First-principles data

Q: What does PBEsol give for Ag incorporated on the Cu sublattice (site 1 of 4) in trigonal LiCu3In2 (P-3m1, trigonal) (5.56% Ag-doped)?
A: The density of states within about 0.4 eV of the Fermi level is 0.388 states/eV per atom.